Q: What does r2SCAN+U give for monoclinic CaCuGe$_2$O$_6$ (C2/c)?
A: The E_above_hull is 58 meV per atom and the mass density is 4.35 g/cm^3.

Q: What does r²SCAN give for orthorhombic AgPdTe$_2$ (Pmma)?
A: The interband ε$_2$ at 3 eV is 4.0 and the interband ε$_2$ at 5 eV is 6.9.

Task: estimate the r2SCAN+rVV10 result for RaGa2Po4 (I422).
Answer: conduction-band effective mass 0.21 m_e

Task: estimate the r2SCAN shifted to the HSE06 gap result for YCrS3 (Pnma).
Answer: calculated optical absorption onset relative to E$_g$ 0.57 eV, energy at which direct absorption first reaches 10 per micrometre 2.19 eV, direct-transition absorption coefficient α(589 nm) 6.8 per μm and limiting efficiency of a 0.5-micrometre-thick solar cell based on the direct absorption spectrum 19.1 %